Simulation summary

Compound; Theory; Remark; Result
amorphous Ge₃₇Ga₁₅Sb₆S₄₂; a learned potential; -; "density 3.970 g/cm³; atom density 41.152 atoms/nm³; average coordination 3.255"
amorphous Hf₀.₅₄Y₀.₃₈Al₀.₀₈O₁.₃₀₉N₀.₃₀₇; r2SCAN+rVV10; a learned potential made the glass; "density 7.438 g/cm³; modulus of elasticity in tension 129.639 GPa; average cation coordination 5.970; average distance between bonded atoms 2.178 Å; ΔE_form -3.317 eV atom⁻¹"
amorphous Al70Si30 oxide; r2SCAN+rVV10; a learned potential made the glass; density 2.93 g/cm³
amorphous 84.8SiO₂-4.3Al₂O₃-4.3La₂O₃-6.5TiO₂ (mol%); a learned potential; -; "density 2.591 g/cm³; atom density 66.223 atoms/nm³; mean coordination of the cations 4.227"